Ta7Si (I4/mmm) | BEEF-vdW | density of electronic states g(E) within roughly 0.4 eV on either side of the Fermi level 0.961 states/eV per atom
Al6CoCu3Ni2 (No. 65), Cd substitutional on Al (8-fold site), 8.33% Cd-doped | AM05 | density of electronic states g(E) within roughly 0.4 eV on either side of the Fermi level 0.341 states/eV per atom